formula	space group	case	method	remark	result
Si(001)-(2×1), bare except at the reaction site	-	reaction C2H5* → H* + C2H4(g) (β-hydride elimination; the group's β H atom goes to a surface Si atom that is two bonds from its site) at the two atoms of one dimer (Si-C2H5 and Si-H), lateral cell area of 2.36 nm²	transition-state theory on rev-vdW-DF2//r²SCAN+rVV10	not checked against measurements; a state with two lone dangling bonds may have a lower, spin-polarized form	log10 of the rate constant of crossing the barrier in s⁻¹ (400 °C) 1.1; log10 of the rate constant of crossing the barrier in s⁻¹ (600 °C) 3.9; log10 of the rate constant of crossing the barrier in s⁻¹ (800 °C) 5.6; log10 of the rate constant of crossing the barrier in s⁻¹ (1000 °C) 6.9
a-InGaZnO (In:Ga:Zn = 2:2:1)	-	O atom (bonded to 2 In, 1 Ga and 1 Zn; 2.66 Å from the defect) at interstitial H (charge -1; as a hydroxyl; nearest metals Ga at 2.4 Å, Zn at 2.6 Å, Zn at 2.6 Å, In at 2.8 Å and Ga at 2.9 Å)	r2SCAN meta-GGA	not checked against measurements; a learned potential made the glass; it may ionize in a larger cell; metals trap two of the electrons, and in HSE06 such forms are almost never as stable as charge +1; without the cell's charged background, about 0.2 eV higher per unit of positive charge; with the core hole its sign may differ	initial-state O 1s binding-energy shift (relative to its element's mean in the defect-free film) -0.09 eV; initial-state O 1s binding-energy shift (relative to the same atom without the defect) -0.34 eV
a-HfAl2O5	-	reaction Al-O + H2O → Al-OH + H-O of one molecule with one Al-O bond, for a representative 1.77 Å bond between the Al under attack (bound to 4 O) and the leaving-group O (bound to 2 Al and 1 Hf, at 113° and 142° to the bond)	transition-state theory on r²SCAN+rVV10	not checked against measurements; a learned potential made the glass; other bonds change too; the search is unsure in glasses with a metal; includes the molecule's move from another atom, where it may react more easily; rough, as the saddle's unstable mode wasn't resolved; the attacked bond doesn't fully break; a higher saddle may lie on the way; no tunnelling or back reaction	log10 of the rate constant in s⁻¹ (once the molecule is beside the bond, 400 °C) 6.9; log10 of the rate constant in s⁻¹ (once the molecule is beside the bond, 900 °C) 9.4
Ir_i in CDO (SiCOH), CH3/Si = 2/3	-	q = 0, ensemble mean over amorphous models, lowest-energy site in each	r²SCAN+rVV10 on r²SCAN geometries	not checked against measurements; the glass is a bond-switching model	solution energy (against bulk Ir) 4.10 eV; solution energy (against a free Ir atom) -3.48 eV
PtAl	P213	free-standing 1.2 nm diameter [100] nanowire, 38 atoms/cell, cell formula Al19Pt19	RPBE on rescaled r²SCAN geometries	this method missed its lab check on elements' work functions	work function 4.60 eV
aminated monoclinic HfO2(001), with 3.8 bridging NH2 and 3.8 bridging OH per nm², after replacing 3.8 NH2 per nm² by Cl	-	A = 1.05 nm² per surface cell	HSE06//r²SCAN+rVV10	the starting surface has a lower form	highest occupied level of the slab's upper half (relative to vacuum) -8.20 eV; lowest unoccupied level of the slab's upper half (relative to vacuum) -2.73 eV
short-circuited metal-insulator-metal stack (metal: Ir(111), insulator: wurtzite ZnO(0001))	-	8 cation layers thick, fcc Ir strained to match the film, abrupt interfaces, single domain	PBEsol with a finer k-mesh on r²SCAN+rVV10 geometries	the same calculation in HSE06 missed its lab check; carriers spilled into the film in r2SCAN+rVV10, so barriers and fields reflect a pinned band edge, not the interface	electron barrier (interface that the polarization points away from) -0.64 eV; electron barrier (interface that the polarization points toward) 0.16 eV; hole barrier (interface that the polarization points away from) 1.35 eV; hole barrier (interface that the polarization points toward) 0.55 eV
β-Ga2O3	C2/m	N on O's site, charge 0, spin 1/2, on the O site with 3 Ga at a mean 1.87 Å, about Cs symmetry, nucleus: Ga with 4 O at 1.83 to 1.86 Å, 3.39 Å from the atom with the most spin, mean of 2 alike	HSE06 hybrid DFT	the sign means little, as η is near 1	quadrupole coupling eQVzz/h of ⁶⁹Ga 14.5 MHz; field-gradient asymmetry η 0.96
dissociation of adsorbed N2H4 into 2 adsorbed NH2 on Ru(0001) at a Cp precoverage of 1.3 nm⁻²	-	supercell area of 1.59 nm²	r²SCAN+rVV10//rev-vdW-DF2	the same calculation in rev-vdW-DF2 missed its lab check on clean surfaces' barriers	activation barrier from the adsorbed reactant 0.35 eV; reverse activation barrier from the separately adsorbed products 2.36 eV
intermediate of the gas-phase reaction Hf(CH3O)(MeCp)2(CH3) + cyclo[NHSiH2NHSiH2] → Hf(NHSiH2NHSiH2OCH3)(MeCp)2(CH3)	-	singlet, with both the old and the new bonds; second reactant: a molecular model of a silazane ring of two Si; surface modeled: silicon nitride	ωB97X-D3(BJ)	-	Si-O distance (bond that the reaction forms) 1.74 Å; Si-O Mayer bond order (bond that the reaction forms) 0.77
the aqueous cleavage of the Sn-O bond of Sn(OH)3-OSn(OH)3 (a cluster model of SnO2) by acid hydrolysis with H3O⁺	-	no further explicit waters, etchant at 1 mol/L, hydrolysis	ωB97M-V/C-PCM//B3LYP-D4	this method missed its lab check; includes the metal's uptake of water; the metal may hold too few waters; with so few waters the separated reactants lie too high, so the etchant seems too reactive; forms with a further bridge, which can be much lower, were left out	Gibbs energy of the reactant complex relative to the separated reactants (25 °C) -73.4 kJ/mol; Gibbs energy of the transition state relative to the separated reactants (Sn-O breaks and H transfer, 25 °C) -14.0 kJ/mol; Gibbs energy of the product complex relative to the separated reactants (25 °C) -4.4 kJ/mol
amorphous SiO2 surface model (OH coverage = 4.1 nm⁻²)	-	band of the rock of CH3 bonded to N (the 3rd highest in wavenumber of 4 such; one mode per cell) at the reacting site after the step O-H* + O-Hf(C5H5)(NMe2)2* → (O)2Hf(C5H5)(NMe2)* + HNMe2 (earlier: HfCp(NMe2)3 binds at O-H and loses NMe2 as HNMe2), A_cell = 1.5 nm²	r²SCAN+rVV10	such values missed their lab check in r2SCAN+rVV10; one small patch, and a learned potential made the glass; the product may have lower forms	harmonic wavenumber 1110 cm-1; harmonic wavenumber with D in place of H 845 cm-1
the gas-phase dissociative ionization e⁻ + C2H5Cl → CH2Cl⁺ + CH3 + 2 e⁻	-	parent molecule: chloroethane	ωB97M-V//ωB97X-D3(BJ)	-	thermochemical threshold energy at 0 K 12.45 eV
C on O's site with added F near the interface of amorphous SiO2 on amorphous InGaZnO4 (model 2)	-	2.0 angstroms inside the InGaZnO4 (amorphous) from interface 1	HSE06 hybrid DFT	one site in one model	net spin moment (charge state +3) 0.00 μB
amorphous indium zinc oxide (In:Zn = 2:1) with self-trapped holes forming a peroxide defect of charge +2	-	on atoms within a few Å of an O site at the top of the valence band, originally bonded to Zn at 1.91 Å, Zn at 2.13 Å, In at 2.14 Å, In at 2.18 Å	HSE06 hybrid DFT	a learned potential made the glass; not checked against measurements, and a related check on crystals missed; a single hole may be bound too weakly; one site in one model; includes a lasting rearrangement of the glass	effective correlation energy U -0.85 eV
V_O + NH complex near the a-HfO2/a-In2O3 interface	-	1.0 angstroms inside the HfO2 (amorphous) from interface 1	HSE06 hybrid DFT	one site in one model; the passivant doesn't stay bonded at the defect; its depth differs with its charge; this method missed its lab check	isotropic N-14 hyperfine coupling of the atom with the most spin (charge state +4) 16.6 MHz
wz-GaN:Zn,Si with 16.7% Zn and 16.7% Si as percentages of all cation sites	-	single-domain (0001) epitaxial film, +2% biaxial strain, alloy modeled by one Ga32Zn8Si8N48 SQS	r²SCAN+rVV10	not checked against measurements	elastic constant C11 319 GPa; elastic constant C12 104 GPa; elastic constant C13 93 GPa; elastic constant C33 355 GPa; elastic constant C44 98 GPa
gas-phase dissociative ionization e⁻ + ZnEtPh → ZnEt + Ph⁺ + 2 e⁻	-	-	ωB97M-V//ωB97X-D3(BJ)	not checked against measurements	thermochemical threshold energy at 0 K 11.58 eV
amorphous InGaZnO4	-	Zn atom (bonded to 4 O; 3.91 Å from the defect) at an O vacancy holding one H (charge +1; as H on metal; the missing O was bonded to 1 Ga and 2 Zn; nearest metals Ga at 1.7 Å, Zn at 2.2 Å, Zn at 2.3 Å, Ga at 3.2 Å and Ga at 3.4 Å)	r2SCAN meta-GGA	such values missed their lab check; a learned potential made the glass	quadrupole coupling C_Q of ⁶⁷Zn 16.2 MHz; field-gradient asymmetry η 0.88
penetration of atomic fluorine into the silicon-terminated (111) surface of CoSi2	-	θ_F = 10.1 nm⁻² (5 atoms/cell), least-bound atom, IS: lowest subsurface minimum at depth ≤ 2.58 Å, FS: lowest minimum at depth 2.58–5.16 Å, rest of the adlayer still adsorbed	rev-vdW-DF2	not checked against measurements; the thin clean slab is slightly more stable with its upper planes slid; a whole plane shifted sideways, so it may depend on the slab's size; metastable, as a structure with a displaced host atom lies lower	overall barrier (without zero-point energy) 0.50 eV; zero-point correction to the barrier -0.01 eV; rate prefactor (300 °C) 4.5e+12 s⁻¹
Ta	Im-3m	free-standing 0.7 nm thick (110) film, slab of 3 atomic layers, ordered N adlayer (6.5 atoms/nm²) on the top surface, 300 K, transport along [001]	RPBE on rescaled r²SCAN geometries	not checked against measurements	ballistic conductance per width (Fermi level shifted by -0.2 eV) 10.2 G₀/nm; ballistic conductance per width (Fermi level shifted by -0.1 eV) 10.0 G₀/nm; ballistic conductance per width (Fermi level shifted by +0.1 eV) 10.0 G₀/nm; ballistic conductance per width (Fermi level shifted by +0.2 eV) 10.3 G₀/nm
the gas-phase reaction Si(OEt)4 + HF → SiF(OEt)3 + EtOH	-	-	transition-state theory on PBE0-D3(BJ)	not checked against measurements; the barrier from the reactants' complex may be much higher	log10 of the rate per molecule in s⁻¹ under 100 Pa of the co-reactant (200 °C) -3.2; log10 of the rate per molecule in s⁻¹ under 100 Pa of the co-reactant (300 °C) -2.2; log10 of the rate per molecule in s⁻¹ under 100 Pa of the co-reactant (400 °C) -1.5
SiH3SiHSiH3(a) → SiH3SiH(a) + SiH3(a), NiSi(111), Ni/Si termination	-	-	harmonic transition-state theory on r²SCAN+rVV10//rev-vdW-DF2	the same calculation in rev-vdW-DF2 missed its lab check on barriers; an earlier saddle may be higher	log10 of the forward rate constant in s⁻¹ (200 °C) 7.4; log10 of the forward rate constant in s⁻¹ (300 °C) 8.3; log10 of the forward rate constant in s⁻¹ (400 °C) 9.0; log10 of the backward rate constant in s⁻¹ (300 °C, per site at unit coverages) 2.7
normal spinel MgAl2O4	-	Hf(Mg)	DD-RSH-CAM	-	distance from the Hf atom to its nearest neighbour, O (charge +2) 1.93 Å; displacement of the Hf atom from the lattice site (charge +2) 0.00 Å; distance from the Hf atom to its nearest neighbour, O (charge +1) 1.94 Å; displacement of the Hf atom from the lattice site (charge +1) 0.22 Å; distance from the Hf atom to its nearest neighbour, O (charge 0) 1.94 Å; displacement of the Hf atom from the lattice site (charge 0) 0.30 Å
O interstitial in 4:1:1 (In:Ga:Zn) amorphous In-Ga-Zn oxide	-	at a site where it rests at charge 0 as a peroxide ion, with O bonded to In at 2.21 Å, In at 2.24 Å, and O bonded to In at 2.16 Å, In at 2.19 Å, In at 2.36 Å, Fermi level at the conduction band minimum, against ½O2	HISS	a learned potential made the glass; not checked against measurements, and a related check on crystals missed; one site in one model	formation energy (charge 0) 0.64 eV; formation energy (charge -2) -1.40 eV
HfZrO4	P21	Mg(Hf), alloy with an ordered atomic arrangement	r2SCAN meta-GGA	-	distance from the Mg atom to its nearest neighbour, O (charge +2) 2.01 Å; displacement of the Mg atom from the lattice site (charge +2) 0.35 Å
rutile GeO2	P42/mnm	N on O's site, in its lowest form at each charge	DD-r²SCAN	the supercell may bias an open shell's anisotropy; not checked against measurements	lowest principal value of the elastic dipole (positive if it expands the crystal) (charge 0) 2.6 eV; middle principal value of the elastic dipole (positive if it expands the crystal) (charge 0) 4.4 eV; highest principal value of the elastic dipole (positive if it expands the crystal) (charge 0) 4.7 eV
Au3In	Pmmn	with the a axis shorter than b	LAK	not checked against measurements	product ρλ of resistivity and mean free path (constant mean free path, along a) 8.45 ×10⁻¹⁶ Ω m²; product ρλ of resistivity and mean free path (constant mean free path, along b) 9.27 ×10⁻¹⁶ Ω m²; product ρλ of resistivity and mean free path (constant mean free path, along c) 10.5 ×10⁻¹⁶ Ω m²; product ρλ of resistivity and mean free path (constant mean free path, averaged over directions) 9.33 ×10⁻¹⁶ Ω m²
isolated neutral Ge–Os atom pair	-	lowest electronic state found, relative to the separated-atom limit	scalar-relativistic Hartree-Fock	not checked against measurements	interaction energy (0.8 Å apart) 486.1 eV; interaction energy (0.9 Å apart) 297.5 eV
amorphous Al2O3 film surface with an areal OH density of 7.2/nm²	-	reaction O-H* + MoO2Cl2 → O-MoO2Cl* + HCl at a full inhibitor layer of aniline (bound by aniline + OH* → C6H6N* + H2O; 4.5 per nm²), less one molecule per cell,, supercell area 1.11 nm², p_gas = 10 Pa	transition-state theory on r²SCAN+rVV10	not checked against measurements; a structure isn't fully relaxed; from a constrained structure, not a true saddle; one patch of a glass that a learned potential made; the slab has a lower form; with estimated vibrations	log10 of the net rate per site in s⁻¹, ignoring competing reactions (250 °C) -0.8; log10 of the net rate per site in s⁻¹, ignoring competing reactions (400 °C) -0.9; log10 of the net rate per site in s⁻¹, ignoring competing reactions (550 °C) -0.9
gas-phase dissociative electron attachment e⁻ + ZnCl(NEt2) → Zn(NEt2)⁻ + Cl	-	-	ωB97M-V//ωB97X-D3(BJ)	not checked against measurements	thermochemical threshold energy at 0 K 3.35 eV
gas-phase reaction Y(iPr-fmd)3 + NH3 → Y(NH2)(iPr-fmd)2 + HiPr-fmd	-	iPr-fmd: N,N'-diisopropylformamidinato	PBE0-D3(BJ)	not checked against measurements; the saddle lies below the separated products; the barrier from the reactants' complex may be much higher	activation enthalpy at 298 K (one step, from separated reactants) -3.9 kJ/mol; activation entropy at 298 K and 1 bar (one step, from separated reactants) -148 J/(mol K)